DFT results

According to SevenNet-0 (machine-learned potential), Cs2Cd2F4BrCl [I4mm, tetragonal] has an incompressibility of 25 GPa.
At the PET-OMat-S (machine-learned potential) level, Sc2InAl3As6 [Pm] shows an incompressibility of 74 GPa.
According to DFT-LDA, Ca2ZnO3 [P-3m1, trigonal] has an incompressibility of 150 GPa.
At the SOGGA level, Mg7Ga [Fm-3m, cubic] shows an incompressibility of 41 GPa.